Calculated properties

L10 PdFe [P4/mmm] / PET-OMat-S (machine-learned potential) / lowest zone-centre optic mode frequency (negative when imaginary): 163.7 cm^-1
monoclinic In2AlNSb2 [C2/m, no. 12] / PET-MAD-S 1.6 (machine-learned potential) / lowest zone-centre optic mode frequency (negative when imaginary): 15.27 cm^-1
Ba2FeTaO6 [P4/mmm] / PET-OMat-S (machine-learned potential) / lowest zone-centre optic mode frequency (negative when imaginary): 59.04 cm^-1
wurtzite magnesium telluride / PBE+D3(BJ) / lowest zone-centre optic mode frequency (negative when imaginary): 34.95 cm^-1 / mean clamped-ion dielectric constant: 5.560 / long-wavelength refractive index n∞ averaged over polarisation directions: 2.358 / refractive index difference ne − no: 0.026
In2GaAsSb2 [Imm2], +3.6% biaxial strain in the (010) plane / PBEsol / lowest zone-centre optic mode frequency (negative when imaginary): 41.97 cm^-1
CuPt-ordered GaInAs2 [R3m, no. 160] / MACE-MPA-0 (machine-learned potential) / lowest zone-centre optic mode frequency (negative when imaginary): 48.72 cm^-1
pyrite-type MgTe2 [Pa-3], +1.5% biaxial strain in the (111) plane, other dimensions held / LDA / lowest zone-centre optic mode frequency (negative when imaginary): 52.01 cm^-1
monoclinic InSbSeTe2 [P21/m, no. 11] / PET-OMAD-S+D3(BJ) (machine-learned potential) / lowest zone-centre optic mode frequency (negative when imaginary): 49.10 cm^-1
WTeS, 2D sheet / PET-OMAD-S (machine-learned potential) / lowest zone-centre optic mode frequency (negative when imaginary): 90.21 cm^-1
orthorhombic HfSnO4 [Cmmm, no. 65], ε_[100] = +2.4%, uniaxial / PBEsol / lowest zone-centre optic mode frequency (negative when imaginary): 116.2 cm^-1
orthorhombic lithium metagermanate [Cmc21, no. 36], (010) in-plane biaxial strain of +1% / r2SCAN / lowest zone-centre optic mode frequency (negative when imaginary): 154.8 cm^-1
Na2Si2O5 [P4/mmm] / PBE / lowest zone-centre optic mode frequency (negative when imaginary): 73.82 cm^-1